First-principles data

Al2La2S3Se (space group No. 6) was studied in HISS, where its calculated band-gap energy equals 1.88 eV. Within HSE06, AlBiInP (space group No. 26) (remark: doubtful: it includes the strain energy of another functional's geometry) is found to have an enthalpy of formation of -0.19 eV/atom.